Computed values

Calculations on wurtzite magnesium selenide (#186) with PBEsol+D3(BJ) yield a static dielectric constant κ of 7.1.

With r2SCAN meta-GGA, we obtain for Mg2Cd2Zn2SeS5 (P1) a static dielectric constant κ of 8.1.

With r2SCAN meta-GGA, we obtain for SnAlAgS4 (#82) a static dielectric constant κ of 8.4.

Calculations on Sr2Li3NaS4 (#8) with DFT (PBEsol) yield a static dielectric constant κ of 9.7.

With DFT (PBEsol), we obtain for CsYBiH (P3m1) a static dielectric constant κ of 9.6.

With r2SCAN meta-GGA, we obtain for FrAuS (Cmcm) a static dielectric constant κ of 8.2.

With DFT (PBEsol), we obtain for Sr2NF (strontium nitride fluoride) (#166) a static dielectric constant κ of 24.5.

Calculations on ZnAu2SiS2Te2 (#5) with DFT (PBEsol) (remark: doubtful) yield a static dielectric constant κ of 15.0.

With r2SCAN meta-GGA, we obtain for RbK3Zn2Se4 (Cm) a static dielectric constant κ of 8.0.

With r2SCAN meta-GGA, we obtain for GaAlSc2N4 (#12) (+2.4% biaxial strain in the (001) plane) a static dielectric constant κ of 52.2.

With DFT (PBEsol), we obtain for Na3In2GaO6 (P-31m) (-1% uniaxial strain along [0001]) a static dielectric constant κ of 11.8.

Calculations on Cd2Zn2SeS3 (#1) with DFT (PBEsol) (remark: doubtful) yield a static dielectric constant κ of 11.4.